Simulation summary

compound & case & method & remark & ⁷¹Ga quadrupole coupling C_Q (eQV_zz/h) [MHz] & EFG tensor asymmetry \\
\hline
a-InGaZnO$_{4}$ obtained at a quenching rate of 270 K ps⁻¹ & Ga atom (bonded to 4 O; 3.08 Å from the defect) at an O vacancy (charge +2; the missing O was bonded to 2 In and 1 Zn; nearest metals Zn at 2.0 Å, In at 2.0 Å, In at 2.6 Å, Ga at 3.1 Å and Ga at 3.2 Å) & r2SCAN & such values missed their lab check; a learned potential made the glass & 17.3 & 0.55 \\